DFT results

Formula; Symmetry; System; Functional; Remark; Result
gaseous MoCp(OMe); -; name: (cyclopentadienyl)(methoxo)molybdenum; binary-encounter-Bethe (BEB) theory on Hartree-Fock orbitals with an ωB97M-V threshold; "not checked against measurements; Hartree-Fock's electronic state may differ from DFT's"; "electron-impact total ionization cross section (TICS) at 8 eV 0.289 Å²; electron-impact total ionization cross section (TICS) at 10 eV 1.04 Å²; electron-impact total ionization cross section (TICS) at 12 eV 2.32 Å²; electron-impact total ionization cross section (TICS) at 15 eV 4.46 Å²; electron-impact total ionization cross section (TICS) at 20 eV 8.57 Å²; electron-impact total ionization cross section (TICS) at 30 eV 14.7 Å²"
bulk θ (C2/m) Al2O3; -; -; r2SCAN on r2SCAN+rVV10 geometries; not checked against measurements; energy relative to the bulk α (corundum, R-3c) phase 54.6 meV per cation
Pca2₁ Hf0.5Zr0.5O2 with 3.12% Ca on cation sites, compensated by vacancies on 1.56% of O sites; -; Zr16Hf15CaO63 SQS (one configuration), (111) film strained biaxially by 0%, collective polarization reversal, anions crossing the cation planes, Pbcm-mediated; DFT (PBEsol); "the same calculation in r2SCAN+rVV10 missed its lab check; real films switch at far lower fields"; "forward intrinsic coercive field (maximum-slope estimate from the switching path) 18.6 MV/cm; E_c (intrinsic, max. path slope, backward) 16.9 MV/cm"
thermal atomic layer deposition of Ru on Ru(0001) from RuCl4 and HCHO, with RuCl4 dosed first; -; doses: 10 Pa for 2 s then 100 Pa for 10 s, with 5 s purges; a mean-field microkinetic model on RPBE//rev-vdW-DF2 (worse than guessing on published processes); "this model missed its lab check; no growth of Ru; that may be false, as this functional puts deposition too far uphill"; "net number of Ru atoms deposited per unit area per cycle at 100 °C 0.00 atoms/nm²; net number of Ru atoms deposited per unit area per cycle at 200 °C 0.00 atoms/nm²"
one Sc atom on defect-free freestanding single-layer 1H-TaS2; -; relaxed adsorption geometry; rev-vdW-DF2; the same calculation in r2SCAN+rVV10 missed its lab check; atom–sheet distance, measured from the sheet's mid-plane 2.63 Å
Cu; Fm-3m; in biaxial tension in (100), equal strains in the plane, free along its normal; r2SCAN meta-GGA; -; "through-thickness strain at 0.8% equibiaxial strain -1.1 %; through-thickness strain at 2% equibiaxial strain -3.0 %; through-thickness strain at 4% equibiaxial strain -6.1 %; through-thickness strain at 5% equibiaxial strain -7.7 %; through-thickness strain at 6% equibiaxial strain -9.4 %; through-thickness strain at 8% equibiaxial strain -13.0 %"
the gas-phase dissociative electron attachment e⁻ + ReO(OH) → ReO⁻ + OH; -; -; PBE0-D3(BJ)//ωB97X-D3(BJ); not checked against measurements; 0 K thermochemical threshold energy 3.44 eV
[Ru(OH)3(H2O)3]⁺ in aqueous solution; -; spin-1 octahedral complex; ωB97M-V/SMD//B3LYP-D4 with no outer waters; -; "IAO charge on Ru 1.66 e; IAO group charge averaged over the water ligands 0.18 e; mean IAO fragment charge per hydroxido ligand -0.41 e; highest IAO charge on any H atom 0.447 e; unpaired spin population on the Ru atom 1.59"